{"compound": "WAl", "space_group": "Fd-3m", "system": "(221) surface", "method": "r2SCAN meta-GGA", "surface energy per unit area [J/m2]": 2.35}
{"compound": "Mg2GaSbO6", "space_group": "R3", "system": "(0001) surface", "method": "r2SCAN meta-GGA", "remark": "may be polar", "surface energy per unit area [J/m2]": 1.44}
{"compound": "Ag6Mo10O33", "space_group": "P-1", "system": "(01-1) surface", "method": "r2SCAN meta-GGA", "surface energy per unit area [J/m2]": 0.33}
{"compound": "La2ZnO4", "space_group": "Cmce", "system": "(001) surface", "method": "r2SCAN meta-GGA", "remark": "may be polar", "surface energy per unit area [J/m2]": 2.00}
{"compound": "La2MgRu2", "space_group": "C2/c", "system": "(111) surface", "method": "r2SCAN meta-GGA", "surface energy per unit area [J/m2]": 0.93}
{"compound": "LiTi3Rh4", "space_group": "R-3m", "system": "(10-11) surface", "method": "r2SCAN meta-GGA", "surface energy per unit area [J/m2]": 2.01}
{"compound": "matlockite-type BaIF", "space_group": "P4/nmm", "system": "(001) surface", "method": "r2SCAN meta-GGA", "surface energy per unit area [J/m2]": 0.08}
{"compound": "chalcopyrite AgGaS2", "space_group": "I-42d", "system": "(102) surface", "method": "r²SCAN+rVV10", "surface energy per unit area [J/m2]": 0.64}
{"compound": "Er3Cu3Sb4", "space_group": "I-43d", "system": "(211) surface, a different cut", "method": "r²SCAN+rVV10", "remark": "may be polar", "surface energy per unit area [J/m2]": 1.38}
{"compound": "Cu2HgSnTeSe3", "space_group": "Cm", "system": "(20-1) surface", "method": "r2SCAN meta-GGA", "surface energy per unit area [J/m2]": 0.35}
{"compound": "cubic BAs", "system": "(331) surface", "method": "r2SCAN meta-GGA", "remark": "may be polar", "surface energy per unit area [J/m2]": 1.90}
{"compound": "Mg3RhSn", "space_group": "Cmcm", "system": "(112) surface", "method": "r2SCAN meta-GGA", "surface energy per unit area [J/m2]": 1.00}
{"compound": "RbBiO2", "space_group": "C2/c", "system": "(110) surface", "method": "r²SCAN+rVV10", "surface energy per unit area [J/m2]": 0.37}
{"compound": "GdGa", "space_group": "Cmcm", "system": "(111) surface", "method": "r2SCAN meta-GGA", "surface energy per unit area [J/m2]": 1.09}
{"compound": "ordered GaSb0.875As0.125", "space_group": "F-43m", "system": "(111) surface", "method": "r²SCAN+rVV10", "surface energy per unit area [J/m2]": 0.82}
{"compound": "Zr8CO3", "space_group": "C2/m", "system": "(110) surface", "method": "r2SCAN meta-GGA", "surface energy per unit area [J/m2]": 1.63}